DFT results

Crystal; Symmetry; System; Method; Remark; Result
β-Ga2O3; C2/m; Ga monovacancy (V_Ga), charge 0, spin 1/2, on the Ga site with 4 O at a mean 1.84 Å, about C1 symmetry, nucleus: Ga with 4 O at 1.80 to 1.99 Å, 2.76 Å from the atom with the most spin; DD-PBE0 on HSE06 geometries; this charge is never the stable one; "e²qQ/h for ⁶⁹Ga 50.2 MHz; site spin magnetisation (Voronoi-cell integration) -0.001 electrons"
tetragonal (P42/nmc) ZrO2 with Ge on 6.25% of the cation sites, with the dopants filling adjacent cation planes in turn, normal to the polar phase's b axis; -; stress-free, Zr30Ge2O64 cell; r²SCAN+rVV10; not checked against measurements; calculated band gap Eg (counting any defect levels) 4.7 eV
Ge-doped ZrO2 in the polar Pca2₁ phase, 12.5% of cation sites, with the dopants aggregated on neighbouring sites; -; uniform P → −P switching, O through the cation planes via Pbcm, unstressed Zr28Ge4O64 cell; r2SCAN meta-GGA; not checked against measurements; "activation barrier for ferroelectric switching 186.9 meV per formula unit; ΔE between final and initial polarization states, E_final − E_initial, with dopants kept on their original sites 0.0 meV per formula unit; ½ΔP on switching, c-axis component 85.4 μC cm⁻²"
H-covered Si(111) with one adatom bound to each topmost Si; -; etch step (*Si)SiHF2 + H2O(g) → *SiH + SiHF2(OH)(g) (H2O breaking the last Si-Si back bond), 1.15 nm² supercell; HSE06-D3(BJ)//r²SCAN+rVV10 with a CCSD(T) cluster correction; not checked against measurements; "E_ads of the reactant (negative if bound) -0.20 eV; reaction energy from separated reactants to separated products -1.02 eV; ΔE (separated reactants → adsorbed products) -1.20 eV; energy required to desorb the volatile reaction product 0.18 eV"
cubic AlIr (210) surface; Pm-3m; outer planes as cut: Ir/Al/Ir/Al at depths of 0.0/0.7/1.3/2.0 Å; r²SCAN+rVV10//rev-vdW-DF2; not checked against measurements; WF 4.7 eV
a-InGaO (In:Ga = 1:2); -; "O atom (bonded to 1 In and 2 Ga; 2.92 Å from the defect) at an O vacancy holding one H (charge -1; as H on metal; the missing O was bonded to 1 In and 3 Ga; nearest metals In at 2.0 Å, Ga at 2.1 Å, Ga at 2.2 Å, Ga at 2.4 Å and Ga at 3.2 Å)"; LAK on r²SCAN geometries; "such values missed their lab check; a learned potential made the glass; metals trap two of the electrons, and in HSE06 such forms are almost never as stable as charge +1"; ¹⁷O quadrupole coupling C_Q (eQV_zz/h) 4.26 MHz
conversion of surface-bound Al(CH3)3Cl and WCl5 into surface-bound Al(CH3)2Cl and W(CH3)Cl5 on W(110); -; -; harmonic transition-state theory on optB88-vdW//rev-vdW-DF2; "the same calculation in rev-vdW-DF2 missed its lab check on barriers; a bond is so stretched that an adsorbate may be little more than its pieces; the path may not begin at the reactant's pose; only an estimate, as no saddle converged"; "log10 k_fwd (s⁻¹ per site, unit coverages) at 200 °C -16.6; log10 k_fwd (s⁻¹ per site, unit coverages) at 300 °C -11.3; log10 k_fwd (s⁻¹ per site, unit coverages) at 400 °C -7.6"
polar orthorhombic (Pca21) Hf0.5Zr0.5O2 with Be on 3.12% of the cation sites and compensating vacancies on 1.56% of the O sites; -; (001) film at 0% biaxial strain, one quasi-random Zr16Hf15BeO63 cell; r²SCAN+rVV10; -; "mean net Bader charge of Be 1.76 e; mean net Bader charge of Hf 2.73 e; mean net Bader charge of Zr 2.69 e; mean net Bader charge of O -1.36 e"
4-atom Cu cluster on β-Si3N4(0001) with 6.0 Si-H and 6.0 NH per nm²; -; without surface reaction; rev-vdW-DF2; "the same calculation in r2SCAN+rVV10 missed its lab check; rests on an intact structure that is metastable against reacting with the surface; the flat form isn't level"; energy of the heaped or upright form less the flat-lying form 0.02 eV
amorphous indium gallium zinc oxide with an atomic ratio of In:Ga:Zn = 10:1:1; -; O atom (bonded to 3 In and 1 Ga at 1.95 to 2.64 Å), pristine, quenched model 3; r2SCAN meta-GGA; "such values missed their lab check; a learned potential made the glass"; "¹⁷O quadrupole coupling C_Q (eQV_zz/h) 3.60 MHz; quadrupolar asymmetry parameter ηQ 0.14"
sinoite (Si2N2O); -; Al–vacancy complex (Al_Si–V_N), charge 0, atom: Al with 1 O at 1.67 Å and 2 N at 1.78 Å, part of the defect; HSE06 ΔSCF on r²SCAN geometries; such values missed their lab check, which had only other elements; Al 2p binding energy minus that of aluminum substituting for silicon in charge state -1 1.78 eV
interstitial Al in a-SiN:H with 20 at.% H; -; mean of per-cell minimum-energy sites; HSE06 on r²SCAN geometries; "not checked against measurements; the glass is a bond-switching model; the guest binds to a flaw of the glass in some cells"; ε(+3/+1) − Ev 1.14 eV
Al(CH3)2F* → Al(CH3)F* + CH3* on Al-terminated Al3Ti(110); -; -; rev-vdW-DF2; -; "Al–C distance in the transition state, breaking bond 2.47 Å; modulus of the imaginary harmonic frequency of the transition structure on a rigid slab 33 cm^-1; net QTAIM charge on the adsorbate in the transition state -1.17 e; ZPE difference between transition state and initial state 0.01 eV"
Si40C44H60 model of a-SiC:H at 42 at% H; -; reaction Si-C + HF → Si-F + H-C of one molecule with one Si-C bond, at a representative 1.92 Å Si–C bond, with the attacked Si coordinated by 4 C, and the leaving C by 2 H and 2 Si at 103°, 109° and 120° to that bond; rev-vdW-DF2 on r²SCAN+rVV10 geometries; "barely checked against measurements; the glass is a bond-switching model; probably about 0.2 eV too low, to judge by coupled cluster on molecules; the highest of 2 saddles"; "ETS (vs. free gas + empty glass) 1.92 eV; activation energy Ea from the lowest-energy pre-reaction state at the bond 1.38 eV"
V_O near the a-HfO2/1L-WSe2 interface; -; HfO2 (amorphous), 4.2 Å in from interface 2, site with hafnium coordination 3, μe at the valence band top of WSe2 (monolayer), energy referred to O2 molecules; HSE06+D3(BJ); "one site in one model; a nearby site is lower; a lower state of another sort isn't counted; a lower structure may be missing; not checked against measurements"; ΔEf, charge state +2 2.98 eV
monoclinic HfO2; P21/c; Mg on Hf's site next to a vacancy of O, charge +1, spin 1/2, on the O site with 3 Hf at a mean 2.08 Å, about C1 symmetry, nucleus: Hf with 7 O at 2.02 to 2.24 Å, 2.18 Å from the atom with the most spin; HSE06 hybrid DFT; "this charge is never the stable one; the isotropic part lacks core polarization"; "Hf-177 isotropic HFCC -16.3 MHz; dipolar ¹⁷⁷Hf hyperfine coupling constant T (A∥ = a_iso + 2T) -0.63 MHz"
amorphous In-Ga-Zn oxide (In:Ga:Zn = 1:3:2); -; "O atom (neighbours Ga at 1.83 Å (which has 4 O), In at 2.16 Å (5 O), In at 2.30 Å (5 O), In at 2.55 Å (4 O); 2.75 Å from the defect) at an O vacancy holding one H (charge -1; as H on metal; the missing O was bonded to 2 In, 1 Ga and 1 Zn; nearest metals Ga at 1.8 Å, In at 1.9 Å, Zn at 2.6 Å, In at 3.0 Å and Ga at 3.6 Å)"; r2SCAN meta-GGA; "such values missed their lab check; a learned potential made the glass; it may ionize in a larger cell; metals trap two of the electrons, and in HSE06 such forms are almost never as stable as charge +1"; "¹⁷O quadrupole coupling C_Q (eQV_zz/h) -2.74 MHz; quadrupolar asymmetry parameter ηQ 0.60"
2D monolayer MoS2 with substituted S sites at an areal density of 11.5 nm⁻² (2 O per site); -; reaction S(surface) + 2 H2O(g) → 2 O(surface) + H2S(g) + H2(g), surface unit cell of 1.40 nm²; rev-vdW-DF2//r²SCAN+rVV10; "not checked against measurements; a rebuilt layer, which a real surface needn't reach"; "average ΔE of reaction over the coverage range from zero to the present coverage 2.15 eV; mean energy of reaction for raising the coverage from 8.6 per nm² to this value 1.37 eV"
gas-phase dissociation SiH2(NHtBu) → SiH(NHtBu) + H; -; -; ωB97M-V//ωB97X-D3(BJ); not checked against measurements; bond dissociation energy (BDE) at 0 K 2.02 eV
N at the symmetric Σ11 (113)[1-10] tilt GB in face-centered cubic Ir; -; interstitial occupancy, solute areal density of 8.16×10¹⁴ cm⁻²; r2SCAN meta-GGA; -; "shortest N–Ir interatomic distance 1.90 Å; net Bader charge of the N solute atom -0.96 e; grain boundary expansion relative to the clean boundary, measured along the boundary normal 0.41 Å"
lone Ar atom on a substrate-free pristine SiO2 bilayer with a hexagonal lattice; -; in its well within the opening; HSE06-D3(BJ) on r²SCAN+rVV10 geometries; -; calculated E_gap(Γ) for a sheet supercell of 84 atoms 7.41 eV
cyclo[C(CC)CHCHC(CH)CHCH]* + * → cyclo[C(C)CHCHC(CC)CHCH]* + H* over Ru(0001); -; -; r²SCAN+rVV10//rev-vdW-DF2; the same calculation in rev-vdW-DF2 missed its lab check; forward barrier Ea,fwd, referenced to the adsorbed reactant 0.58 eV
intermediate formed when IrF6 undergoes gas-phase ligand exchange with BCl3 to yield IrClF5 and BCl2F; -; quartet, whose only reacting bonds are the old Ir-F and the new B-F; ωB97X-D3(BJ); -; "entropy change from the isolated reactants at 298 K and 1 bar -123.7 J/(mol K); d(F–B) of the additional bond between the reactants 1.54 Å; bond order (Mayer) of the additional F···B bonding interaction between the reactants 0.72; q_Hirshfeld (first reactant fragment) 0.05 e; total spin population on the atoms of the first reactant 2.00"
reaction of Si(NH2)3(NHSiH3) with H3PO4 in aqueous solution to form NH3 and Si(NH2)2(NHSiH3)(OP(O)(OH)2); -; pure water as a continuum only, non-dissociated solutes at 1 mol/L; LC-ωPBE-D3(BJ)/SMD//B3LYP-D4; checked against only a few measurements; reaction Gibbs energy ΔrG at 25 °C -83.8 kJ/mol
SiH3SiH adsorbed on Si-terminated C49-TiSi2(021) (axes a < c < b); -; -; rev-vdW-DF2; this method missed its lab check; E_f (vs. SiH4(g), H2(g)) -0.99 eV
overall reaction RhF6 (g) + 3H2 (g) → Rh (s) + 6HF (g); -; -; RPBE//rev-vdW-DF2; this method missed its lab check, putting depositions too far uphill; "ΔEel for the reaction -7.35 eV; reaction free energy at 200 °C with each gas at 1 bar -8.55 eV; reaction free energy at 300 °C with each gas at 1 bar -8.88 eV; reaction free energy at 400 °C with each gas at 1 bar -9.20 eV"
Mo(CO)4* → Mo(CO)3* + CO* on Mo(111); -; -; r²SCAN+rVV10//rev-vdW-DF2; the same calculation in rev-vdW-DF2 missed its lab check; forward barrier Ea,fwd, referenced to the adsorbed reactant 0.07 eV
gaseous AlMe3(OH2); -; name: aquatrimethylaluminium; binary-encounter-Bethe (BEB) theory on Hartree-Fock orbitals with an ωB97M-V threshold; not checked against measurements; "maximum total EI cross section 14.8 Å²; electron energy at the peak of the ionisation cross section 70 eV"
antipolar o-ZrO2 (Pbca) with 3.12% Ba cation substitution compensated by 1.56% vacancies on the O sublattice; -; film constrained in plane to the (001) net of the polar phase, biaxially strained by -1%, own lowest-energy orientation, alloy modeled by one Zr31BaO63 SQS; HSE06 on r²SCAN+rVV10 geometries; not checked against measurements; calculated band gap Eg (counting any defect levels) 5.3 eV
elementary step O2* → 2 O* on NiSi(111) with mixed Ni/Si termination; -; -; RPBE//rev-vdW-DF2; it probably has a faster way to split; "forward barrier Ea,fwd, referenced to the adsorbed reactant 0.01 eV; ETS − E(gas-phase reactant) -2.49 eV"
reaction Ru(acac)3(g) + Al(CH3)3(g) + 1/2 H2(g) → RuAl(s) + Hacac(g) + 1/2 CH3CHCHC(CH3)O(g) + 3/2 CH3CCC(CH3)O(g) + 3/2 HCHO(g) + 3/2 CH4(g) + 1/2 H2O(g); -; Hacac: acetylacetone (enol), acac: acetylacetonate; ωB97M(2) with measured sublimation enthalpies and rev-vdW-DF2's formation energy of the solid; the same calculation in ωB97M-V missed its lab check; heat of reaction at 298 K (ΔH) 2.22 eV
a free-standing (111) film of 5 cation layers cut from polar orthorhombic (Pca21) ZrO2; -; polar axis c, with 1 NH3 taken up on each face per 46 Å² cell; one-shot HSE06 on r²SCAN+rVV10 orbitals and geometries; "not checked against measurements; includes the effect of the field from its faces' net charge"; "surface excess energy per unit area relative to the parent crystal and gaseous NH3 at 0 K, averaged over both sides 0.846 J/m²; relative energy ΔE taking the bulk m-phase (P21/c) and isolated NH3 at 0 K as zero 304.1 meV per cation; energy of adsorption on the initially bare film, per NH3 (negative when energetically favoured) -1.140 eV"